Computed values

MoRe3C2 (space group P-6m2, no. 187); r2SCAN meta-GGA; atomic volume: 11.7 Å³ per atom
Ca2Hf2OF12 (space group Cm, no. 8); r2SCAN+rVV10; calculated electronic band gap: 4.16 eV